DFT results

[r²SCAN+SOC] FeNi2S4 (#12) (remark: doubtful): magnetic moment = 0.27 μB per atom
[r2SCAN] HfZr2Cu (P4/mmm): volume = 20.0 Å³ per atom
[PET-OMAD-S (machine-learned potential)] B4NP2As (#25): volume = 10.5 Å³ per atom
[PBEsol] BaAgZnAs2 (#119): formation energy = -0.55 eV per atom
[r2SCAN] MgHfN2 (R-3m), at 7.5 GPa: volume = 10.7 Å³ per atom
[r2SCAN] InGa3P4 (#156) (remark: doubtful): mean electronic relative permittivity = 9.310, long-wavelength refractive index (mean over directions) = 3.051
[PBEsol] CdGeP2 (P-4m2): lowest optical phonon at the zone centre (negative if imaginary) = 61.59 cm⁻¹, mean lattice thermal conductivity at 300 K = 18.34 W/(m K), lattice thermal conductivity across the c axis at 300 K = 20.65 W/(m K), lattice thermal conductivity along the c axis at 300 K = 13.72 W/(m K), mean lattice thermal conductivity at 300 K with a single isotope of each element = 19.99 W/(m K); vs experiment: CdGeP2 (I-42d): thermal conductivity 11 W/(m K) (298 K); CdGeP2 (chalcopyrite, I-42d): thermal conductivity 11 W/(m K) (300 K)
[PET-MAD-S 1.6 (machine-learned potential)] AgCaYF6 (P3): formation energy = -3.70 eV per atom
[MACE-MPA-0 (machine-learned potential)] Ag4TeSe (P4mm): volume = 27.9 Å³ per atom
[SevenNet-l3i5 (machine-learned potential)] ScTiZr6Cu4 (#107), (001)-plane biaxial strain: -2.4%: volume = 18.7 Å³ per atom
[PBEsol] SrB2PtO6 (#148), pressurized to 6 GPa: lowest optical phonon at the zone centre (negative if imaginary) = 126.2 cm⁻¹, mean electronic relative permittivity = 4.466, long-wavelength refractive index (mean over directions) = 2.113, birefringence (extraordinary less ordinary index) = -0.395
[r²SCAN+D3(BJ)] Ga7PAs5Sb (R3m) (remark: doubtful: the gap is so narrow that the bands may be crossed or inverted): theoretical band gap = 0.10 eV